Computed values

Calculations on monoclinic La<sub>7</sub>Rh<sub>4</sub>Pd (Cm) with DFT-r2SCAN yield a formation energy per atom of -0.69 eV per atom.
Calculations on monoclinic ordered BCl<sub>2</sub>I (Pm) with r2SCAN+rVV10 yield a formation energy per atom of -0.78 eV per atom.
With r2SCAN+U, we obtain for triclinic NiMn<sub>2</sub>SnO<sub>6</sub> (P1) a formation energy per atom of -1.79 eV per atom.
Calculations on orthorhombic Nb<sub>2</sub>Pd<sub>3</sub>S<sub>8</sub> (Pbam) with DFT-r2SCAN yield a formation energy per atom of -0.82 eV per atom.
With DFT-r2SCAN, we obtain for tetragonal Zr<sub>4</sub>CoBi<sub>2</sub> (I4/mcm) a formation energy per atom of -0.42 eV per atom.
With DFT-r2SCAN, we obtain for tetragonal Cu<sub>5</sub>ZnGa<sub>2</sub> (I4/mmm) a formation energy per atom of -0.06 eV per atom.
Calculations on orthorhombic La<sub>2</sub>OSe<sub>2</sub> (Cmc2<sub>1</sub>) with r2SCAN+rVV10 yield a formation energy per atom of -2.85 eV per atom.
With DFT-r2SCAN, we obtain for rhombohedral La<sub>2</sub>Mg<sub>16</sub>Rh (R3m) a formation energy per atom of -0.10 eV per atom.
Calculations on monoclinic K<sub>3</sub>SnSe<sub>3</sub> (P2<sub>1</sub>/c) with r2SCAN+rVV10 yield a formation energy per atom of -1.18 eV per atom.
Calculations on orthorhombic LaAlSi<sub>2</sub> (Pnma) with DFT-r2SCAN yield a formation energy per atom of -0.48 eV per atom.
Calculations on monoclinic La<sub>4</sub>RuAl (C2/c) with DFT-r2SCAN yield a formation energy per atom of -0.28 eV per atom.
With r2SCAN+rVV10, we obtain for AgTiF6 (C2/m) a formation energy per atom of -2.78 eV per atom.
With DFT-r2SCAN, we obtain for orthorhombic BaAcMnS<sub>4</sub> (Cmcm) a formation energy per atom of -1.95 eV per atom.
With r2SCAN+rVV10, we obtain for monoclinic Sr<sub>2</sub>Zn<sub>2</sub>Bi<sub>3</sub> (C2/m) a formation energy per atom of -0.60 eV per atom.
Calculations on Ca2Pt2Al3Sn (Cm) with DFT-r2SCAN yield a formation energy per atom of -0.91 eV per atom.
Calculations on tetragonal MnInCl<sub>2</sub>F (P4/mmm) with r2SCAN+U yield a formation energy per atom of -1.74 eV per atom.
With DFT-r2SCAN, we obtain for orthorhombic BaSrPd<sub>2</sub>In<sub>4</sub> (Amm2) a formation energy per atom of -0.68 eV per atom.
With DFT-r2SCAN, we obtain for monoclinic PdAsO<sub>4</sub> (Cm) a formation energy per atom of -0.84 eV per atom.
Calculations on cubic GaSi<sub>64</sub> (P-43m) with DFT-r2SCAN yield a formation energy per atom of 0.05 eV per atom.
With DFT-r2SCAN, we obtain for hexagonal strontium (Sr) (P6<sub>3</sub>/mmc) a formation energy per atom of -0.01 eV per atom.
With DFT-r2SCAN, we obtain for Y3Mg2Ir2PdZn (Amm2) a formation energy per atom of -0.73 eV per atom.
Calculations on C18H15Br2NO2 (Pc) with r2SCAN+rVV10 yield a formation energy per atom of -0.10 eV per atom.
With r2SCAN+rVV10, we obtain for triclinic C<sub>32</sub>H<sub>34</sub>N<sub>4</sub>O<sub>2</sub> (P-1) a formation energy per atom of 0.03 eV per atom.
Calculations on monoclinic Sr<sub>10</sub>In<sub>2</sub>N<sub>3</sub> (C2/m) with r2SCAN+rVV10 yield a formation energy per atom of -0.58 eV per atom.